Relaxed structures from a DFT study of a Si vacancy near the interface of HfO2/SiO2 on Si(001)

They can include metastable forms and reference structures, such as a clean host or a free molecule. Learned potentials proposed many of the starting structures, and made any amorphous part.

A periodic cell (H4Hf33O130Si121, charge +2), relaxed in r2SCAN:
288
Lattice="10.8885 0 0 0 10.8885 0 1.0762 -0.3654 37.9438" pbc="T T T"
O 2.869 2.744 0.172
O 8.333 8.13 0.228
Si 9.484 9.276 0.23
Si 4.053 3.865 0.255
Si 2.026 7.05 0.337
Si 1.604 1.742 0.391
Si 4.125 9.402 0.384
Si 7.532 1.807 0.535
Si 7.217 6.976 0.465
Si 9.204 3.589 0.576
Si 0.267 8.151 1.519
Si 2.844 0.062 1.588
Si 5.697 2.793 1.631
Si 8.515 0.031 1.698
Si 3.054 5.474 1.7
Si 5.652 8.209 1.719
Si 0.117 2.776 1.835
Si 8.324 5.39 1.777
Si 4.288 1.388 2.947
Si 1.579 4.171 3.042
Si 9.804 6.8 2.967
Si 1.552 9.539 2.974
Si 7.054 9.584 3.018
Si 6.944 4.117 3.14
Si 4.36 6.822 3.104
Si 9.81 1.308 3.18
Si 2.944 2.752 4.347
Si 8.426 8.171 4.348
Si 5.645 0.036 4.355
Si 8.366 2.717 4.417
Si 0.234 5.5 4.418
Si 2.93 8.199 4.37
Si 5.659 5.488 4.518
Si 0.287 10.842 4.476
Si 6.997 1.369 5.748
Si 9.748 4.098 5.75
Si 4.31 9.555 5.746
Si 1.638 1.382 5.779
Si 4.257 4.098 5.773
Si 1.585 6.854 5.766
Si 7.073 6.855 5.793
Si 9.762 9.501 5.77
Si 8.378 0.002 7.073
Si 5.642 2.734 7.092
Si 0.24 2.754 7.107
Si 2.925 5.484 7.124
Si 8.425 5.457 7.147
Si 5.669 8.211 7.14
Si 2.981 0.012 7.159
Si 0.223 8.164 7.152
Si 9.725 1.347 8.447
Si 4.357 1.412 8.531
Si 1.578 4.122 8.483
Si 6.949 4.116 8.458
Si 4.301 6.831 8.489
Si 9.762 6.807 8.531
Si 1.58 9.54 8.494
Si 7.09 9.563 8.505
Si 8.428 2.836 9.7
Si 5.707 0 9.842
Si 11.063 -0.014 9.829
Si 2.961 2.786 9.832
Si 11.112 5.441 9.878
Si 5.647 5.471 9.865
Si 2.964 8.204 9.854
Si 8.383 8.159 9.876
Si 1.571 1.382 11.066
Si 9.675 4.081 11.213
Si 1.599 6.827 11.214
Si 6.997 6.819 11.231
Si 4.387 9.556 11.222
Si 9.682 9.556 11.246
Si 4.344 4.084 11.251
Si 2.965 0.086 12.403
Si 11.058 2.638 12.425
Si 2.974 5.499 12.628
Si 8.336 5.459 12.587
Si 5.683 8.171 12.644
Si 11.097 8.176 12.604
Si 8.297 -0.084 12.719
Si 5.682 2.723 12.671
Si 1.515 4.039 13.698
Si 1.683 9.588 13.738
Si 4.3 1.29 13.919
Si 9.755 1.308 13.889
Si 9.743 6.798 13.944
Si 7.026 4.089 14.022
Si 4.248 6.915 14.053
Si 6.987 9.462 14.175
Si 2.612 2.525 15.064
Si 10.948 5.169 15.102
Si 0.556 0.152 15.159
Si 8.733 2.936 15.214
Si 5.83 5.745 15.329
Si 3.273 8.764 15.252
Si 5.092 10.396 15.276
Si 8.255 7.809 15.49
O 1.553 1.381 15.552
O 9.854 4.057 15.659
O 7.068 6.723 15.735
H 0.866 5.793 16.169
O 3.037 3.323 16.395
O 8.188 2.145 16.52
O 11.197 10.225 16.547
H 5.375 -0.04 16.665
O 5.089 5.4 16.72
O 2.472 8.634 16.688
O 8.905 8.078 16.958
Si 1.27 9.349 17.561
O 6.479 3.548 17.811
Si 7.849 2.703 18.022
Si 2.577 3.366 17.965
O 10.027 5.895 17.96
O 1.058 3.97 18.058
Si 5.315 4.628 18.131
Si 9.778 7.477 18.22
O 11.212 8.226 18.216
O 2.665 1.871 18.533
O 9.22 3.461 18.476
O 3.826 4.185 18.622
Si 10.493 4.485 18.659
O 1.957 10.258 18.689
O 7.4 1.511 18.977
O 5.963 5.546 19.282
Si 2.067 0.759 19.54
O 8.991 7.721 19.626
O 0.568 1.283 19.887
O 6.661 10.064 19.977
O 10.72 4.75 20.214
Si 7.523 0.537 20.262
O 9.129 0.273 20.39
Si 6.398 5.186 20.814
O 2.945 0.583 20.867
Si 10.38 1.037 21.05
O 7.84 4.519 21.057
Si 9.198 7.993 21.229
Hf 5.994 8.807 21.335
O 5.287 4.156 21.428
O 6.399 6.666 21.492
O 10.384 8.951 21.541
O 7.089 1.197 21.656
O 3.255 5.753 21.653
Hf 9.717 4.465 21.846
O 4.141 8.226 21.841
O 10.025 2.423 21.884
O 9.321 6.582 22.072
O 1.548 7.69 22.139
O 7.868 8.583 22.055
O 2.862 3.136 22.159
Si 3.893 4.364 22.192
O 11.016 0.275 22.329
Si 3.014 7.184 22.356
O 5.373 10.291 22.58
Hf 3.161 1.034 22.797
O 11.298 4.815 23.137
Hf 0.691 9.228 23.111
Hf 7.586 6.65 23.338
O 2.578 9.953 23.275
Hf 6.58 0.849 23.55
O 4.909 1.966 23.588
O 1.588 1.809 23.718
O 3.841 4.604 23.845
O 6.474 5.019 23.808
O 8.864 4.865 23.936
Hf 10.434 1.535 23.96
O 8.409 1.986 24.001
O 3.351 7.215 24.031
O 5.879 7.63 24.014
Hf 4.429 9.202 24.133
Hf 1.848 3.825 24.17
O 11.464 7.825 24.648
Hf 10.434 6.03 24.734
O 10.639 10.598 24.729
O 8.737 7.455 24.785
O 6.218 10.147 24.894
O 3.713 0.337 25.044
Hf 7.502 3.61 25.007
Hf 5.041 5.93 24.975
O 11.002 3.074 25.25
O 6.585 1.672 25.549
O 1.384 5.478 25.46
Hf 4.545 2.205 25.725
O 2.716 3.008 25.892
O 5.588 4.016 25.917
Hf 2.155 7.316 26.004
O 3.715 8.772 26.028
O 6.701 6.274 26.31
O 3.761 6.026 26.499
O 8.603 9.769 26.517
O 9.792 5.991 26.605
Hf 6.819 -0.251 26.761
O 1.454 0.776 26.846
Hf 8.299 7.588 26.782
Hf 10.52 10.42 26.784
O 7.995 3.756 26.899
O 1.278 9.118 26.86
Hf 3.016 10.475 26.9
O 9.923 1.454 27.024
Hf 0.936 2.715 27.151
O 4.688 0.885 27.347
O 6.502 8.806 27.555
Hf 6.508 4.916 27.883
O 9.973 7.941 28.016
O 1.938 6.897 28.062
O 7.265 1.128 28.19
O 10.388 3.91 28.201
O 2.242 3.785 28.315
Hf 8.874 2.493 28.37
O 4.905 3.658 28.437
Hf 3.376 5.47 28.482
O 8.022 6.17 28.542
Hf 9.954 5.853 28.744
O 5.222 6.383 28.841
O 2.769 9.714 28.856
O 10.619 10.331 28.869
Hf 0.834 8.511 28.967
Hf 5.596 1.876 29.195
O 0.923 1.864 29.348
O 7.296 3.468 29.398
Hf 5.771 8.321 29.384
O 5.403 10.472 29.647
O 3.73 1.501 29.9
O 11.065 6.939 30.114
Hf 2.357 2.965 30.194
O 9.272 1.876 30.27
O 2.905 5.112 30.375
O 7.386 8.205 30.37
Hf 3.601 10.354 30.508
Hf 10.897 0.488 30.577
O 9.536 4.659 30.744
O 4.405 8.464 30.888
O 0.931 9.362 30.877
O 5.857 2.49 31.235
Hf 7.928 3.239 31.382
O 1.945 0.858 31.606
O 1.061 3.688 31.653
Si 7.713 8.409 31.937
Si 10.581 4.503 31.955
O 3.509 3.382 32.067
O 7.077 4.922 32.078
Hf 11.164 7.864 32.116
O 9.174 7.851 32.214
O 9.885 0.089 32.277
O 2.397 7.212 32.257
O 7.459 9.956 32.316
Hf 2.518 5.185 32.443
Si 4.835 2.594 32.503
O 7.818 1.716 32.646
O 11.237 5.815 32.621
O 3.216 9.837 32.699
O 6.503 7.59 32.756
Si 8.412 0.248 32.915
O 4.26 1.122 32.906
O 4.727 5.941 32.945
Hf 4.062 7.954 32.94
Si 2.749 0.473 32.987
O 9.773 3.591 33.072
Si 6.376 5.938 33.083
O 5.446 3.313 33.841
O 11.216 8.709 33.925
O 1.931 0.778 34.317
O 2.431 5.193 34.419
O 8.272 0.064 34.547
O 7.189 5.837 34.505
Si 9.989 3.44 34.719
O 3.423 7.619 34.819
O 11.512 2.887 35.088
O 8.804 2.512 35.283
O 9.644 4.911 35.293
O 9.268 7.467 35.259
Si 10.77 8.132 35.344
Si 1.96 1.96 35.427
O 3.495 2.539 35.355
Si 5.12 2.795 35.357
Si 2.449 6.454 35.419
Si 7.821 1.243 35.544
O 6.208 1.576 35.539
Si 8.492 6.059 35.452
O 11.837 6.988 35.763
O 5.446 3.808 36.611
O 10.811 9.228 36.594
O 1.865 1.275 36.908
O 2.887 5.882 36.896
O 7.872 5.998 36.967
O 8.159 0.775 37.059
H 5.854 9.61 37.124
H 10.791 3.672 37.211
O 4.118 7.897 37.882

A periodic cell (H4Hf33O130Si121, charge +2), relaxed in r2SCAN:
288
Lattice="10.8885 0 0 0 10.8885 0 1.0762 -0.3654 37.9438" pbc="T T T"
O 2.846 2.745 0.208
Si 9.464 9.271 0.244
Si 4.033 3.861 0.273
Si 2.004 7.043 0.346
O 8.316 8.124 0.258
Si 1.582 1.74 0.406
Si 4.104 9.399 0.417
Si 7.509 1.8 0.547
Si 7.2 6.969 0.48
Si 9.181 3.587 0.596
Si 2.822 0.058 1.634
Si 0.244 8.143 1.569
Si 8.479 0.026 1.733
Si 5.674 2.779 1.682
Si 3.022 5.467 1.742
Si 8.306 5.383 1.814
Si 5.63 8.199 1.756
Si 0.089 2.768 1.868
Si 4.254 1.384 2.994
Si 9.776 6.795 3.01
Si 1.525 9.537 3.015
Si 1.551 4.158 3.078
Si 4.335 6.814 3.138
Si 7.029 9.573 3.055
Si 9.776 1.303 3.21
Si 6.93 4.107 3.18
Si 5.625 0.038 4.413
Si 2.903 2.735 4.423
Si 2.911 8.201 4.426
Si 8.389 8.163 4.408
Si 8.358 2.718 4.489
Si 0.203 5.484 4.474
Si 0.246 10.841 4.526
Si 5.63 5.464 4.561
Si 1.568 1.379 5.85
Si 6.971 1.379 5.807
Si 4.239 4.074 5.825
Si 9.745 4.093 5.84
Si 1.561 6.841 5.802
Si 7.039 6.826 5.838
Si 9.719 9.508 5.819
Si 4.279 9.564 5.797
Si 2.945 0.042 7.222
Si 8.349 0.017 7.152
Si 5.624 2.734 7.19
Si 8.372 5.431 7.226
Si 2.895 5.453 7.171
Si 5.65 8.197 7.182
Si 11.081 8.161 7.184
Si 11.087 2.729 7.267
Si 4.263 6.807 8.503
Si 1.542 9.542 8.514
Si 7.024 9.565 8.528
Si 4.32 1.397 8.6
Si 9.61 1.385 8.596
Si 1.626 4.098 8.608
Si 6.964 4.074 8.578
Si 9.741 6.804 8.554
Si 5.668 -0.006 9.933
Si 11.051 0.016 9.863
Si 11.066 5.411 9.918
Si 5.644 5.499 9.914
Si 2.895 8.15 9.862
Si 8.392 8.217 9.882
Si 3.107 2.835 10.04
Si 8.147 2.657 10.072
Si 1.59 1.401 11.089
Si 9.62 4.07 11.219
Si 1.549 6.798 11.225
Si 6.995 6.892 11.202
Si 4.306 9.478 11.179
Si 9.704 9.57 11.281
Si 6.72 1.258 11.634
Si 4.55 4.232 11.563
Si 2.98 0.064 12.398
Si 11.05 2.657 12.447
Si 8.272 5.485 12.557
Si 11.092 8.173 12.584
Si 2.941 5.569 12.685
Si 5.667 8.197 12.656
Si 8.315 -0.091 12.797
Si 4.582 1.295 13.622
Si 1.52 4.033 13.723
Si 6.663 4.137 13.675
Si 1.656 9.592 13.727
Si 9.788 1.329 13.942
Si 9.706 6.816 13.891
Si 4.206 7 14.087
Si 6.998 9.423 14.233
Si 2.82 2.529 14.935
Si 8.493 2.958 15.02
Si 10.823 5.133 15.025
Si 0.634 0.218 15.158
Si 5.11 10.47 15.199
Si 5.778 5.738 15.278
Si 3.276 8.858 15.255
O 1.851 1.287 15.378
O 9.558 4.138 15.448
Si 8.223 7.756 15.48
O 7.104 6.589 15.69
H 0.653 5.708 16.174
O 3.141 3.271 16.336
O 7.937 2.26 16.372
H 5.344 0.152 16.555
O 11.275 10.364 16.589
O 5.091 5.359 16.689
O 2.502 8.71 16.705
O 8.874 8.03 16.949
Si 1.286 9.397 17.572
Si 7.805 2.705 17.944
Si 2.584 3.338 17.878
O 1.049 3.925 17.939
O 6.423 3.54 17.96
O 10.044 5.886 17.979
Si 5.269 4.649 18.136
O 11.201 8.251 18.147
Si 9.784 7.47 18.197
O 9.222 3.427 18.318
O 2.658 1.85 18.472
O 3.768 4.205 18.591
Si 10.496 4.433 18.585
O 1.946 10.24 18.766
O 7.482 1.446 18.87
O 5.884 5.611 19.276
Si 2.074 0.782 19.534
O 9.016 7.733 19.613
O 0.581 1.327 19.886
O 6.686 10.064 19.947
Si 7.546 0.544 20.212
O 10.72 4.622 20.155
O 9.146 0.275 20.4
Si 6.39 5.205 20.778
O 2.97 0.638 20.853
Si 10.394 1.052 21.044
O 7.843 4.544 20.992
Si 9.21 8.001 21.214
Hf 6.012 8.813 21.301
O 5.297 4.167 21.416
O 6.405 6.673 21.485
O 10.388 8.961 21.548
O 7.078 1.228 21.59
O 3.271 5.771 21.644
Hf 9.719 4.47 21.804
O 10.02 2.426 21.892
O 4.16 8.243 21.853
O 9.333 6.582 22.047
O 7.876 8.585 22.038
O 1.563 7.707 22.126
O 2.86 3.162 22.157
Si 3.904 4.38 22.182
O 11.049 0.291 22.316
Si 3.028 7.198 22.35
O 5.408 10.292 22.551
Hf 3.157 1.058 22.785
O 11.296 4.825 23.109
Hf 0.706 9.244 23.101
Hf 7.59 6.651 23.319
O 2.596 9.972 23.257
Hf 6.589 0.872 23.499
O 4.913 1.976 23.561
O 1.591 1.831 23.715
O 3.852 4.617 23.837
O 6.478 5.024 23.805
Hf 10.439 1.553 23.946
O 8.866 4.87 23.915
O 8.41 1.993 23.982
O 3.358 7.225 24.025
O 5.891 7.633 24.016
Hf 4.448 9.213 24.107
Hf 1.852 3.847 24.151
O 11.469 7.839 24.635
Hf 10.436 6.04 24.711
O 10.649 10.615 24.717
O 8.741 7.459 24.767
O 6.226 10.172 24.865
O 3.717 0.357 25.034
Hf 7.508 3.618 25
Hf 5.047 5.942 24.971
O 11.001 3.094 25.239
O 1.387 5.495 25.439
O 6.585 1.69 25.522
Hf 4.548 2.218 25.704
O 2.719 3.027 25.879
O 5.594 4.03 25.92
Hf 2.16 7.332 25.989
O 3.72 8.79 26.006
O 6.705 6.29 26.311
O 3.763 6.041 26.494
O 8.614 9.778 26.498
O 9.796 6.003 26.588
Hf 6.834 -0.232 26.729
O 1.461 0.793 26.841
Hf 8.307 7.597 26.764
O 1.286 9.133 26.85
Hf 10.53 10.435 26.769
O 7.998 3.768 26.895
Hf 3.027 10.491 26.883
O 9.928 1.468 27.014
Hf 0.941 2.732 27.133
O 4.689 0.911 27.337
O 6.504 8.836 27.544
Hf 6.512 4.93 27.878
O 9.981 7.951 28.003
O 1.935 6.907 28.051
O 7.264 1.143 28.172
O 10.391 3.923 28.194
O 2.243 3.8 28.308
Hf 8.877 2.504 28.36
O 4.906 3.682 28.448
Hf 3.38 5.485 28.474
O 8.032 6.18 28.536
Hf 9.963 5.867 28.728
O 5.224 6.406 28.835
O 2.779 9.723 28.845
O 10.625 10.343 28.859
Hf 0.84 8.524 28.956
Hf 5.596 1.886 29.185
O 0.924 1.879 29.349
O 7.298 3.476 29.394
Hf 5.771 8.346 29.372
O 5.401 10.494 29.648
O 3.729 1.516 29.897
O 11.064 6.956 30.11
Hf 2.358 2.982 30.186
O 9.269 1.881 30.263
O 2.899 5.134 30.369
O 7.382 8.222 30.364
Hf 3.595 10.369 30.502
Hf 10.898 0.501 30.568
O 9.539 4.663 30.748
O 4.411 8.483 30.888
O 0.941 9.375 30.87
O 5.861 2.497 31.237
Hf 7.93 3.248 31.374
O 1.946 0.871 31.607
O 1.066 3.702 31.655
Si 7.713 8.423 31.93
Si 10.585 4.513 31.958
O 3.516 3.402 32.059
O 7.08 4.928 32.086
Hf 11.165 7.879 32.108
O 9.175 7.866 32.207
O 9.89 0.098 32.274
O 2.398 7.229 32.258
O 7.461 9.97 32.316
Hf 2.52 5.2 32.436
Si 4.836 2.61 32.502
O 7.827 1.73 32.649
O 11.239 5.831 32.617
O 3.218 9.852 32.704
O 6.51 7.601 32.755
Si 8.418 0.26 32.913
O 4.256 1.143 32.916
O 4.729 5.956 32.944
Hf 4.064 7.97 32.936
Si 2.748 0.488 32.988
O 9.784 3.603 33.083
Si 6.378 5.95 33.082
O 5.437 3.327 33.85
O 11.207 8.715 33.929
O 1.928 0.79 34.32
O 2.433 5.203 34.417
O 8.277 0.074 34.548
O 7.184 5.848 34.512
Si 9.99 3.45 34.727
O 3.427 7.629 34.822
O 11.511 2.897 35.108
O 8.805 2.522 35.292
O 9.64 4.918 35.307
O 9.263 7.472 35.275
Si 10.766 8.134 35.347
Si 1.956 1.965 35.436
O 3.491 2.542 35.376
Si 5.115 2.8 35.362
Si 2.45 6.463 35.416
Si 7.82 1.252 35.543
O 6.207 1.584 35.539
Si 8.485 6.064 35.459
O 11.839 6.996 35.766
O 5.436 3.799 36.634
O 10.8 9.221 36.612
O 1.857 1.274 36.917
O 2.88 5.888 36.9
O 7.864 5.999 36.978
O 8.145 0.782 37.064
H 10.768 3.67 37.232
H 5.826 9.609 37.155
O 4.093 7.897 37.919

A periodic cell (H4Hf33O130Si121, charge +1, net moment 1 μB), relaxed in r2SCAN:
288
Lattice="10.8885 0 0 0 10.8885 0 1.0762 -0.3654 37.9438" pbc="T T T"
O 2.891 2.754 0.166
O 8.352 8.139 0.214
Si 9.498 9.291 0.247
Si 4.073 3.879 0.274
Si 1.625 1.758 0.413
Si 2.042 7.071 0.359
Si 4.142 9.415 0.413
Si 7.234 6.993 0.485
Si 7.549 1.823 0.555
Si 9.222 3.607 0.597
Si 0.282 8.175 1.537
Si 2.866 0.079 1.615
Si 8.528 0.048 1.708
Si 5.719 2.811 1.655
Si 3.07 5.492 1.714
Si 5.671 8.222 1.741
Si 8.347 5.411 1.794
Si 0.139 2.794 1.854
Si 4.312 1.407 2.975
Si 9.825 6.822 2.993
Si 1.569 9.557 3
Si 7.075 9.603 3.04
Si 1.603 4.188 3.066
Si 4.38 6.833 3.127
Si 9.823 1.323 3.194
Si 6.975 4.134 3.167
Si 5.674 0.059 4.386
Si 2.968 2.769 4.379
Si 0.257 5.52 4.442
Si 2.954 8.22 4.396
Si 8.443 8.197 4.369
Si 0.299 -0.02 4.499
Si 8.403 2.739 4.455
Si 5.685 5.501 4.54
Si 1.65 1.401 5.801
Si 7.023 1.399 5.786
Si 4.293 4.11 5.804
Si 9.796 4.123 5.797
Si 1.608 6.872 5.789
Si 7.1 6.872 5.813
Si 9.775 9.526 5.795
Si 4.326 9.581 5.772
Si 8.407 0.038 7.121
Si 2.954 5.496 7.147
Si 2.995 0.054 7.183
Si 0.286 2.765 7.177
Si 5.675 2.759 7.15
Si 8.434 5.478 7.172
Si 0.244 8.19 7.172
Si 5.704 8.236 7.157
Si 9.768 1.381 8.491
Si 7.032 4.112 8.507
Si 4.322 6.847 8.495
Si 9.787 6.833 8.54
Si 1.607 9.558 8.509
Si 7.081 9.6 8.521
Si 4.362 1.419 8.556
Si 1.662 4.142 8.557
Si 11.117 0.024 9.858
Si 5.72 0.072 9.927
Si 8.374 2.734 9.876
Si 5.699 5.5 9.877
Si 11.142 5.464 9.895
Si 2.984 8.206 9.874
Si 8.416 8.225 9.878
Si 3.09 2.822 9.963
Si 1.63 1.41 11.122
Si 9.721 4.107 11.191
Si 1.614 6.842 11.222
Si 7.026 6.883 11.208
Si 4.378 9.553 11.226
Si 7.112 1.358 11.328
Si 9.746 9.574 11.264
Si 4.481 4.213 11.412
Si 11.064 2.654 12.444
Si 3.024 0.109 12.457
Si 8.303 5.446 12.521
Si 11.128 8.188 12.607
Si 2.958 5.531 12.68
Si 5.678 8.18 12.655
Si 8.332 -0.069 12.782
Si 6.755 3.997 13.638
Si 1.509 4.027 13.745
Si 1.686 9.619 13.768
Si 9.787 1.319 13.946
Si 9.707 6.81 13.878
Si 4.345 1.284 14.01
Si 4.23 6.941 14.086
Si 6.97 9.435 14.219
Si 8.523 2.946 15.039
Si 10.82 5.144 15.032
Si 2.645 2.519 15.089
Si 0.561 0.189 15.194
Si 5.811 5.646 15.23
Si 3.259 8.774 15.289
Si 5.088 10.38 15.341
Si 8.21 7.747 15.449
O 9.583 4.126 15.485
O 1.595 1.378 15.619
O 7.112 6.548 15.626
H 0.643 5.719 16.189
O 7.914 2.289 16.394
O 3.046 3.337 16.422
O 11.169 10.239 16.57
H 5.396 -0.093 16.738
O 5.172 5.243 16.664
O 2.436 8.619 16.72
O 8.828 8.011 16.947
Si 1.229 9.344 17.567
Si 7.786 2.67 17.975
Si 2.544 3.384 17.966
O 1.007 3.951 18.031
O 9.972 5.875 18
O 6.373 3.445 18.092
Si 5.27 4.617 18.153
Si 9.723 7.462 18.207
O 11.151 8.226 18.211
O 9.184 3.414 18.379
O 2.647 1.898 18.567
O 3.752 4.259 18.636
Si 10.44 4.443 18.629
O 1.917 10.256 18.702
O 7.522 1.36 18.852
O 5.902 5.608 19.267
Si 2.034 0.763 19.534
O 8.955 7.727 19.63
O 11.419 1.281 19.886
O 6.654 10.03 19.961
Si 7.523 0.504 20.22
O 10.668 4.657 20.196
O 9.112 0.221 20.465
Si 6.371 5.192 20.779
O 2.908 0.577 20.867
O 7.813 4.52 21.025
Si 10.367 1.019 21.065
Si 9.175 7.984 21.228
Hf 5.984 8.784 21.315
O 5.267 4.159 21.406
O 6.38 6.654 21.497
O 7.032 1.216 21.579
O 10.36 8.934 21.569
O 3.235 5.75 21.656
Hf 9.682 4.445 21.836
O 10.005 2.402 21.903
O 4.131 8.22 21.863
O 9.299 6.565 22.063
O 1.535 7.685 22.145
O 7.846 8.57 22.062
O 2.84 3.136 22.154
Si 3.878 4.359 22.181
O 11.037 0.269 22.336
Si 3 7.177 22.365
O 5.376 10.275 22.559
Hf 3.131 1.029 22.785
O 11.274 4.805 23.129
Hf 0.681 9.223 23.118
Hf 7.568 6.636 23.335
O 2.572 9.946 23.278
Hf 6.566 0.855 23.495
O 4.889 1.955 23.561
O 1.575 1.812 23.726
O 3.832 4.592 23.839
O 6.456 5.004 23.809
O 8.844 4.857 23.939
Hf 10.423 1.533 23.964
O 8.392 1.975 23.981
O 3.337 7.203 24.038
O 5.867 7.616 24.026
Hf 4.427 9.196 24.12
Hf 1.832 3.827 24.162
Hf 10.42 6.024 24.727
O 11.45 7.822 24.655
O 10.629 10.596 24.732
O 8.725 7.447 24.78
O 6.212 10.157 24.867
O 3.702 0.336 25.041
Hf 7.485 3.599 25.008
Hf 5.026 5.919 24.977
O 10.987 3.074 25.252
O 6.567 1.674 25.52
O 1.372 5.477 25.452
Hf 4.529 2.198 25.705
O 2.704 3.01 25.889
O 5.574 4.01 25.925
Hf 2.146 7.315 26.003
O 3.706 8.772 26.019
O 6.692 6.272 26.313
O 3.749 6.022 26.502
O 8.596 9.768 26.508
O 9.784 5.993 26.603
Hf 6.815 -0.241 26.734
O 1.448 0.776 26.848
Hf 8.293 7.587 26.776
Hf 10.514 10.417 26.787
O 7.985 3.755 26.897
O 1.275 9.12 26.861
Hf 3.012 10.474 26.896
O 9.916 1.451 27.023
Hf 0.934 2.717 27.152
O 4.679 0.897 27.339
O 6.487 8.824 27.546
Hf 6.503 4.92 27.888
O 9.97 7.947 28.009
O 1.931 6.899 28.062
O 7.254 1.136 28.172
O 10.381 3.913 28.197
O 2.236 3.793 28.316
Hf 8.868 2.493 28.368
O 4.9 3.677 28.46
Hf 3.376 5.475 28.49
O 8.02 6.175 28.543
Hf 9.953 5.857 28.743
O 5.22 6.399 28.84
O 2.771 9.717 28.855
O 10.616 10.335 28.872
Hf 0.832 8.514 28.969
Hf 5.591 1.879 29.197
O 0.922 1.872 29.35
O 7.297 3.473 29.398
Hf 5.766 8.34 29.382
O 5.399 10.492 29.654
O 3.723 1.51 29.897
O 11.061 6.946 30.111
Hf 2.356 2.976 30.198
O 9.269 1.877 30.265
O 2.897 5.122 30.378
O 7.382 8.224 30.366
Hf 3.593 10.365 30.513
Hf 10.897 0.495 30.58
O 9.542 4.663 30.744
O 4.405 8.478 30.887
O 0.936 9.368 30.878
O 5.857 2.498 31.236
Hf 7.929 3.247 31.386
O 1.945 0.866 31.61
O 1.063 3.693 31.66
Si 7.716 8.419 31.934
Si 10.584 4.51 31.961
O 3.514 3.393 32.066
O 7.081 4.93 32.082
Hf 11.17 7.874 32.128
O 9.178 7.859 32.2
O 9.888 0.099 32.279
O 2.402 7.219 32.258
O 7.466 9.964 32.321
Si 4.838 2.604 32.51
Hf 2.521 5.192 32.457
O 7.821 1.722 32.64
O 11.242 5.824 32.62
O 3.214 9.846 32.7
O 6.51 7.598 32.753
Si 8.416 0.258 32.924
O 4.261 1.129 32.899
O 4.733 5.952 32.95
Hf 4.065 7.963 32.948
Si 2.75 0.483 32.995
O 9.775 3.602 33.076
Si 6.384 5.947 33.092
O 5.451 3.32 33.846
O 11.212 8.723 33.926
O 1.937 0.79 34.325
O 2.441 5.211 34.426
O 7.198 5.85 34.51
O 8.277 0.079 34.553
Si 9.996 3.453 34.73
O 3.426 7.634 34.817
O 11.52 2.896 35.088
O 8.805 2.527 35.275
O 3.502 2.553 35.349
O 9.651 4.926 35.293
O 9.271 7.481 35.254
Si 1.97 1.97 35.444
Si 5.128 2.808 35.371
Si 2.455 6.47 35.435
Si 10.771 8.149 35.356
O 6.214 1.584 35.537
Si 8.498 6.073 35.468
Si 7.827 1.257 35.559
O 11.839 6.998 35.751
O 5.46 3.82 36.618
O 10.823 9.241 36.599
O 1.884 1.287 36.92
O 2.895 5.91 36.907
O 7.883 6.014 36.979
O 8.173 0.799 37.068
H 10.796 3.68 37.222
H 5.87 9.626 37.152
O 4.135 7.915 37.888
